Simulation summary

Formula; Method; Remark; Log10 of the desorption rate constant in s⁻¹ (200 °C); Log10 of the desorption rate constant in s⁻¹ (300 °C); Log10 of the desorption rate constant in s⁻¹ (400 °C)
SiCl4 adsorbed on Rh(111); detailed balance with unit sticking on r2SCAN+rVV10//rev-vdW-DF2; "the same calculation in rev-vdW-DF2 missed its lab check on binding energies; the slab's lower magnetic state isn't used"; 7.8; 9.1; 9.9
IrO2 adsorbed on Ir(111); detailed balance with unit sticking on RPBE//rev-vdW-DF2; the same calculation in rev-vdW-DF2 missed its lab check on binding energies; -14.8; -9.2; -5.3